DFT results

When TeAsBr (P21/m, monoclinic) is calculated with rev-vdW-DF2, the enthalpy of formation is -0.3 eV atom⁻¹.
We ran HSE06 on lithium tantalum bismuth oxide (Li2TaBiO6) (R3, rhombohedral) ([0001], [11-20] shear strain component = +4.5%) and found that its calculated band-gap energy is 2.9 eV.
We ran GFN1-xTB (tight binding) on InB4P2As3 (Imm2, orthorhombic) (remark: doubtful: it relaxed to a cell whose proportions differ from the given one's by over 8%) and found that its mean atomic volume is 14 Å³ per atom.
When Cd4Cu3 intermetallic (I4/mmm, tetragonal) is calculated with PET-MAD-S 1.6 (machine-learned potential), the bulk modulus B is 82 GPa.
We ran LDA on C14H14N4O6 (P-1) (at 3 GPa) (remark: doubtful) and found that its conduction-band effective mass is 2.92 m₀.
When Cr5Ru3 intermetallic (Cmmm, orthorhombic) is calculated with LDA, the magnetic moment per atom is 0.0 μ_B/atom.
We ran PBEsol on InAl2 (P-3m1) and found that its mean atomic volume is 20 Å³ per atom.
When PdNi3Au3In5 (P3m1) is calculated with HSE06, the mean atomic volume is 19 Å³ per atom.
We ran optB88-vdW on Sr2Au3Ag4 intermetallic (Fmmm, orthorhombic) (uniaxial strain ε = +1.5% along [001]) and found that its density of states N(E) averaged over approximately E_F ± 0.2 eV is 0.341 states/eV per atom.
We ran BEEF-vdW on CrCo3 intermetallic (Pm-3m, cubic) and found that its density of states N(E) averaged over approximately E_F ± 0.2 eV is 1.605 states/eV per atom, its avg. Fermi velocity v_F is 1.923 10⁵ m/s, its G_Hill is 148.7 GPa, its Hill-averaged Young's modulus is 372.5 GPa, its stiffness matrix element C11 is 390.9 GPa and its stiffness matrix element C12 is 181.3 GPa.
When C7H5P (Pc, monoclinic) (uniaxial strain ε = +0.5% along [010]) is calculated with rVV10 (remark: doubtful), the direction-averaged hole mass m_h (harmonic mean) is 2.447 m₀.
We ran PBEsol on magnesium cadmium scandium nitride (MgCdScN) (P2/m, monoclinic) and found that its calculated band-gap energy is 0.0 eV.